Calculated properties

Q: What does r2SCAN+rVV10 give for the reaction [C4H9S]* + SiH2(NEt2)2 → NEt2* + [C4H9S]SiH2(NEt2) (SiH2(NEt2)2 = bis(diethylamino)silane) at a full inhibitor layer of butanethiol (bound by BuSH → C4H9S* + ½ H2; 5.9 per nm²) on bare Mo(110) surface (1.54 nm² cell) (remark: not checked against measurements; a structure isn't fully relaxed; from a constrained structure, not a true saddle)?
A: The TS energy relative to separated reactants is 6.87 eV and the E_a from the adsorbed state is 7.39 eV.